Compound  Space group  Method  Result
C12H20N2OSi  P21  r²SCAN+rVV10  CBM effective mass 19.00 m_0
La2Ni4GaAl  P-3m1  r²SCAN  Ga 4s PDOS per atom integrated over occupied states 1.2; Ga 4s-band center vs. E_F (occupied states) -7.18 eV; Ga 4p PDOS per atom integrated over occupied states 2.4; Ga 4p-band center vs. E_F (occupied states) -2.91 eV; Al 3p PDOS per atom integrated over occupied states 2.4; Al 3p-band center vs. E_F (occupied states) -2.76 eV